According to HISS, tetragonal NaBaAgGeSe4 (I-4, no. 82) (lattice parameters set to NaBaAgSnSe4 values) has a calculated lowest direct bandgap of 2.485 eV.
According to r2SCAN+D3(BJ), monoclinic BiY3Se6 (Pm, no. 6) has a mean bond length between the Y site and its 6 nearest neighbours of 2.880 angstrom.
At the revTPSS level, RbAgS (P4/nmm) shows a calculated band gap E_g of 0.78 eV.
According to hybrid DFT (HSE06), LaW2Si2C (P4/mmm) has a ΔH_f of -0.43 eV/atom.
At the HSEsol level, Ca3GaN3 (P4/mmm) shows an elastic stiffness constant C33 of 155.7 GPa, an elastic stiffness constant C44 of 27.21 GPa, a VRH Poisson's ratio of 0.277, a polycrystalline longitudinal sound velocity of 6.255 km s⁻¹, a v_t (polycrystal) of 3.472 km s⁻¹ and a Θ_D (elastic) of 457.3 K.
According to DFT (r2SCAN), Rb2CdO2 (I4/mmm) has an electron effective mass m* of 0.68 m0.
According to DFT-PBEsol, In4S2Te3Se (P1) (-2% biaxial strain in the (010) plane) has a ΔE vs. the undeformed cell of 3.042 meV/atom and a mean in-plane normal stress in the tension-positive convention of -0.804 GPa.
At the DFT (r2SCAN) level, B4NAs2Bi (I-4) shows an electron effective mass m* of 0.34 m0.
According to DFT (r2SCAN), rhombohedral ordered Ba0.5Ca0.5Te (R-3m, no. 166) has a ΔH_f of -2.00 eV/atom.
According to DFT-PBEsol, hexagonal Hf5TiS6 (P-62m, no. 189) has an electronic density of states near the Fermi level (within about 0.4 eV) of 0.158 states/eV per atom, a Hill-averaged shear modulus G_H of 102.3 GPa, a Hill-averaged Young's modulus of 253.6 GPa, a highest Γ-point phonon frequency of the simulation cell of 365.8 cm-1, an energy of mixing ΔE_mix (reference states: TiS and HfS, both in space group P-6m2) of 8.138 meV/atom and a VRH Poisson's ratio of 0.239.
According to DFT (LDA), B2 PdAl (Pm-3m, no. 221) has a ΔH_f of -0.91 eV/atom. In the lab, PdAl (phase not stated) shows a formation enthalpy of -185 kJ/mol.
At the DFT (LDA) level, cubic TiCu3 (Pm-3m, no. 221) (lattice parameters set to TiPd3 values) (remark: without LO-TO splitting) shows an ω_max(Γ) of 178 cm-1.
According to DFT (r2SCAN), orthorhombic CoCuSn8 (C222, no. 21) has a mass per unit volume of 7.727 g cm⁻³, an average nearest-neighbor distance of 2.692 angstrom, a lattice parameter a of 6.288 angstrom, a length of lattice vector b of 11.66 angstrom, a c of 6.285 angstrom and a mean bond length between the Co site and its 8 nearest neighbours of 2.685 angstrom.
According to PET-MAD-S 1.6 (machine-learned potential), Ta5Mo (P2/m) has a volume of 17.7 Å3/atom.
According to rVV10, cubic CO2 (Pa-3, no. 205) has a calculated lowest direct bandgap of 6.493 eV.
According to WC, monoclinic Ni3Sn4 (C2/m, no. 12) (+3.6% shear deformation between [010] and [100]) has an electronic density of states near the Fermi level (within about 0.2 eV) of 0.422 states/eV per atom.
At the DFT-PBEsol level, trigonal TiMoSiC3 (P3m1, no. 156) shows an electronic density of states near the Fermi level (within about 0.4 eV) of 0.215 states/eV per atom, a Hill-averaged shear modulus G_H of 60.65 GPa, a Hill-averaged Young's modulus of 165.3 GPa, an elastic stiffness constant C11 of 295.4 GPa, an elastic stiffness constant C12 of 152.8 GPa and an elastic stiffness constant C13 of 168.9 GPa.
According to DFT-PBEsol, rhombohedral In4NP2As (R3m, no. 160) has an electronic density of states near the Fermi level (within about 0.2 eV) of 0.085 states/eV per atom, a Hill-averaged shear modulus G_H of 27.94 GPa, a Hill-averaged Young's modulus of 73.98 GPa, an elastic stiffness constant C11 of 107.9 GPa, an elastic stiffness constant C12 of 49.38 GPa and an elastic stiffness constant C13 of 45.48 GPa.
According to hybrid DFT (HSE06), tetragonal RbIF (I4/mmm, no. 139) (lattice parameters set to CsIF values) has a calculated lowest direct bandgap of 2.858 eV.
At the DD-r2SCANH level, orthorhombic ordered Sn0.5Si0.5O2 (Cmmm, no. 65) (P = 15 GPa) shows a calculated band gap E_g of 6.21 eV.
At the DFT (r2SCAN) level, rhombohedral RbCd4P2As (R-3m, no. 166) (ε_biax = +1% in the (0001) plane) shows a ΔE vs. the undeformed cell of 1.740 meV/atom and a mean in-plane normal stress in the tension-positive convention of 1.053 GPa.
According to DFT (LDA), cubic CoAlSb (F-43m, no. 216) has a ΔH_f of -0.38 eV/atom.
At the DFT-PBEsol level, rhombohedral Sc6InYN8 (R3m, no. 160) shows a volume of 11.7 Å3/atom.
At the LC-ωPBE level, monoclinic Ag2HgGeS2Te2 (C2, no. 5) shows a calculated band gap E_g of 5.42 eV.